At the PBE+D3(BJ) level, Sb2GaP2As in P3m1 shows an average DOS within approximately ±0.2 eV of the Fermi level of 0.198 states/eV per atom.
At the RPBE level, YbReMnSb2 in P3m1 (uniaxial [0001] strain of +1.5%) shows an average DOS within approximately ±0.2 eV of the Fermi level of 0.988 states/eV per atom, a DOS spin polarization near EF of 40.17 % and a maximum local spin moment of 3.101 μ_B.
According to PBE, CoPtAl2 in P4/mmm (biaxially strained by +2% in the (001) plane) has an average DOS within approximately ±0.2 eV of the Fermi level of 0.351 states/eV per atom, a mean magnitude of the group velocity on the Fermi surface of 6.430 10⁵ m/s, a DOS spin polarization near EF of 30.45 %, a maximum local spin moment of 0.764 μ_B, an E_strained − E_unstrained of 6.459 meV per atom and an avg. in-plane stress (+ = tension) of 4.128 GPa.
According to PBE, YCuAs2 in P4/nmm has an average DOS within approximately ±0.2 eV of the Fermi level of 0.257 states/eV per atom.
According to PBEsol, Li2Mg3As2S in P4/mmm has an average DOS within approximately ±0.2 eV of the Fermi level of 0.187 states/eV per atom.
According to PBEsol, Sn2GeGa in Cm (in the Sn2GeSi lattice) has an average DOS within approximately ±0.2 eV of the Fermi level of 0.429 states/eV per atom and a mean magnitude of the group velocity on the Fermi surface of 9.757 10⁵ m/s.
According to PBEsol, CuZn3Sn2 in Pmm2 (biaxially strained by +1.5% in the (100) plane) has an average DOS within approximately ±0.2 eV of the Fermi level of 0.307 states/eV per atom and an avg. in-plane stress (+ = tension) of 2.020 GPa.
According to r2SCAN, Mn3WP2As2 in Pm (+3.6% biaxial strain in the (001) plane) has an average DOS within approximately ±0.2 eV of the Fermi level of 0.434 states/eV per atom, a DOS spin polarization near EF of 8.68 % and a maximum local spin moment of 2.727 μ_B.
According to LDA, FeNbAs2Cl2 in P-6m2 has an average DOS within approximately ±0.2 eV of the Fermi level of 0.631 states/eV per atom and a maximum local spin moment of 0.000 μ_B.
According to r2SCAN, Pt2GeSi in Pmc21 (+3.38% shear strain between [001] and [100]) has an average DOS within approximately ±0.2 eV of the Fermi level of 0.226 states/eV per atom, an E_strained − E_unstrained of 3.063 meV per atom and a shear stress τ of 1.825 GPa.
As measured, unstrained Mn3AlC (perovskite type, Pm-3m) has an ordered moment of 1.25 μB (for Mn). At the revPBE level, Mn3AlC in Pm-3m (-0.8% uniaxial strain along [110]) shows an average DOS within approximately ±0.2 eV of the Fermi level of 0.734 states/eV per atom, a DOS spin polarization near EF of -41.56 % and a maximum local spin moment of 1.340 μ_B.
According to rev-vdW-DF2, WNbO4 in Cmmm (+1.5% biaxial strain in the (001) plane) has an average DOS within approximately ±0.2 eV of the Fermi level of 0.507 states/eV per atom, an E_strained − E_unstrained of 8.143 meV per atom and an avg. in-plane stress (+ = tension) of 7.686 GPa.
According to LDA, γ′-Cu3Al (biaxially strained by -0.5% in the (010) plane) has an average DOS within approximately ±0.2 eV of the Fermi level of 0.335 states/eV per atom.
At the MS2 level, CeMg2Si2-type BaPd2As2 shows an average DOS within approximately ±0.2 eV of the Fermi level of 0.352 states/eV per atom.
According to PBEsol, TiNbAlC in P-6m2 (+3% uniaxial strain along [0001], other dimensions held) has an average DOS within approximately ±0.2 eV of the Fermi level of 0.348 states/eV per atom, an E_strained − E_unstrained of 10.58 meV per atom and a σ_uniaxial (tensile > 0) of 7.891 GPa.
At the PBE level, PbSiGe2 in R3m shows an average DOS within approximately ±0.2 eV of the Fermi level of 0.160 states/eV per atom and a mean magnitude of the group velocity on the Fermi surface of 6.048 10⁵ m/s.